1. In4AlP3Sb2 (space group I-4m2), Te substituting for Sb, 1 in 6: DFT (PBEsol) (remark: doubtful: it relaxed to a cell whose proportions differ from the given one's by over 8%) computed electronic gap between occupied and empty levels 0.000 eV
2. hexagonal sodium calcium lutetium hydride NaCaLuH6 (space group P-6), neutral hydrogen vacancy (VH) (10-fold site), 27-atom cell: r2SCAN50 computed electronic gap between occupied and empty levels 3.648 eV, total spin moment m_s of the cell 1 Bohr magnetons, largest atomic spin magnetic moment 0.054 Bohr magnetons
3. monoclinic In5Ga2AsSb6 (space group Cm), lead atom occupying a gallium lattice site (PbGa) (next to 1 As and 3 Sb), 1 in 6: vdW-DF2 computed electronic gap between occupied and empty levels 0.000 eV
4. AgNb3O8 (space group Cm), P substituting for O (site 7 of 8), 1 in 24: HSE06 hybrid DFT computed electronic gap between occupied and empty levels 1.158 eV, total spin moment m_s of the cell 1 Bohr magnetons, largest atomic spin magnetic moment 0.263 Bohr magnetons